Simulation summary

Q: What does r2SCAN+rVV10 give for Pb(111) on ZrSiO4(100) (zircon structure)?
A: The spacing is 2.48 Å.

Q: What does r2SCAN+rVV10 give for Pd(111) on Nb2O5(110) (B-type pentoxide structure)?
A: The spacing is 2.00 Å.